Calculated properties

Q: What does PET-OMAD-S (machine-learned potential) give for SnSr2O2SeS in Cm, No. 8 (+1% biaxial strain parallel to (100), zero out-of-plane strain)?
A: The E_strain is 1.684 meV atom⁻¹ and the average in-plane normal stress (+ tensile, − compressive) is 1.298 GPa.

Q: What does optPBE-vdW give for MgCd2Zn2O5 in R3m (+2% biaxial strain in the (10-10) plane)?
A: The E_strain is 5.274 meV atom⁻¹ and the average in-plane normal stress (+ tensile, − compressive) is 3.063 GPa.

Q: What does PBEsol give for TiSi4TaC6 in P3m1, No. 156 (-1.2% biaxial strain parallel to (10-10))?
A: The E_strain is 4.570 meV atom⁻¹ and the average in-plane normal stress (+ tensile, − compressive) is -5.504 GPa.

Q: What does r2SCAN+D3(BJ) give for TiHf3O8 in C2/m, No. 12 (-0.8% biaxial strain parallel to (001))?
A: The E_strain is 1.534 meV atom⁻¹ and the average in-plane normal stress (+ tensile, − compressive) is -2.571 GPa.